monoclinic Sr4Te3Se in P2/c, No. 13 by r²SCAN+rVV10 => mean electron mass 0.37 electron masses